Q: What does DFT-PBE give for Ga_Ge (4-fold site) in IrLaGe₃ (I4mm) (6.67% Ga substitution)?
A: The lattice parameter a is 4.464 angstrom, the c is 10.22 angstrom, the average distance from the dopant site to its 4 nearest neighbors is 2.632 angstrom and the volumetric strain based on volume per atom is -0.017 %.